BaPbSi2O6 (Cmcm)
functional: r2SCAN shifted to the HSE06 gap
refractive index n (λ → ∞): 1.77
ε_∞: 3.13
real part of the complex refractive index at 589 nm: 1.80
birefringence Δn at long wavelengths: 0.029
birefringence Δn at 589 nm: 0.031
V_d: 41